Calculated properties

| Compound | Space group | Functional | Lattice constant a [Å] | Lattice constant c [Å] |
|---|---|---|---|---|
| Mn₃Fe₄ | R3 | DFT-r2SCAN | 10.58 | 2.428 |